Computed values

transition-state theory on HSE06-D3(BJ)//r²SCAN+rVV10 run on hydroxylated α-cristobalite SiO2(101) (4.9 single silanols/nm²), reaction O-H* + SiMe3(NMe2) → O-SiMe3* + HNMe2 (SiMe3(NMe2) = (dimethylamino)trimethylsilane), A = 1.63 nm², P = 10 Pa (remark: r2SCAN+rVV10 missed its lab check on sticking probabilities) finished: Arrhenius activation energy of the reaction from the adsorbed state (250 °C) = 0.73 eV, log10 of the rate constant of the reaction from the adsorbed state in s⁻¹ (250 °C) = 4.4, log10 of the reverse rate constant in s⁻¹ (250 °C) = 2.3, log10 of the reaction probability per collision (250 °C) = -4.4
transition-state theory on HSE06-D3(BJ)//r²SCAN+rVV10 run on a-Si3N4 with 4.3 NH2/nm² and 4.3 NH/nm², reaction N-H* + IiPr → N* and (IiPr·H)* (IiPr = 1,3-diisopropylimidazol-2-ylidene), A = 2.33 nm², P = 10 Pa (remark: r2SCAN+rVV10 missed its lab check on sticking probabilities; its edge-sharing tetrahedra may be unusually reactive; one patch of a glass that a learned potential made; the slab has a lower form) finished: Arrhenius activation energy of the reaction from the adsorbed state (250 °C) = 0.45 eV, log10 of the rate constant of the reaction from the adsorbed state in s⁻¹ (250 °C) = 7.9, log10 of the reverse rate constant in s⁻¹ (250 °C) = 12.1, log10 of the forward rate per site in s⁻¹, ignoring the reverse reaction (250 °C) = 4.2
transition-state theory on r²SCAN+rVV10 run on amorphous Al2O3 film surface with an areal OH density of 7.2/nm², reaction [CHO2]* + Mo(CO)6 → [CHO2]Mo(CO)5* + CO at a full inhibitor layer of HCOOH (bound by HCOOH + OH* → CHO2* + H2O; 4.5 per nm²), A = 1.11 nm², P = 10 Pa (remark: not checked against measurements; one patch of a glass that a learned potential made; the slab has a lower form; with estimated vibrations) finished: Arrhenius activation energy of the reaction from the adsorbed state (250 °C) = 1.31 eV, log10 of the prefactor of the reaction from the adsorbed state in s⁻¹ (250 °C) = 12.7, log10 of the rate constant of the reaction from the adsorbed state in s⁻¹ (250 °C) = 0.1, log10 of the reverse rate constant in s⁻¹ (250 °C) = 7.4, log10 of the reaction probability per collision (250 °C) = -11.7
transition-state theory on optB88-vdW//r²SCAN+rVV10 run on clean Ru(0001), reaction Ru(EtCp)(NC4H4) → C11H12NRu* + H* (by C-H scission; Ru(EtCp)(NC4H4) = (ethylcyclopentadienyl)(pyrrolyl)ruthenium) at a full inhibitor layer of butanethiol (bound by BuSH → C4H9S* + ½ H2; 5.7 per nm²), A = 1.57 nm², P = 10 Pa (remark: not checked against measurements; from a constrained structure, not a true saddle; the inhibitors move aside, over an unknown barrier; with estimated vibrations) finished: Arrhenius activation energy of the reaction from the adsorbed state (250 °C) = 5.63 eV, log10 of the rate constant of the reaction from the adsorbed state in s⁻¹ (250 °C) = -41.6, log10 of the reaction probability per collision (250 °C) = -54.0